1. monoclinic HfTeSe$_4$ in C2/m, 2D sheet, number of layers: 2: TASK calculated E$_g$ 1.41 eV
2. CsSrTeF in P4/nmm: DFT-LDA Voigt–Reuss–Hill shear modulus 15.70 GPa, Young's modulus (Voigt–Reuss–Hill average) 40.99 GPa, stiffness matrix element C11 49.20 GPa, stiffness matrix element C12 28.59 GPa, stiffness matrix element C13 22.95 GPa, stiffness matrix element C33 71.05 GPa
3. tetragonal CsMnAs in P4/nmm: GGA-PBEsol (remark: doubtful: the cell's symmetry or starting geometry may have kept it from a lower structure) DOS within ~0.4 eV of E$_F$ 0.484 states/eV per atom
4. TaRh$_2$Al, (110) slab, thickness ~10 Å, Sn replacing the outermost Al atoms: optB88-vdW work function φ 4.69 eV
5. B2 RhIn, $\mathrm{Sn_{In}}$ center, on 1 of 16 sublattice sites: r2SCAN+SOC energy of substitution 0.38 eV
6. triclinic Pb$_5$Sn$_2$S$_7$(010) surface in P$\bar{1}$, thickness t = 13.0 Å: SOGGA ionisation energy 4.29 eV
7. NbIr, (001) slab, thickness ~10 Å, Ta replacing the outermost Nb atoms: vdW-DF work function φ 3.95 eV
8. monoclinic LaRuSn(001) surface in C2/m, thickness t = 5.0 Å: HSE (remark: doubtful) calculated E$_g$ 0.20 eV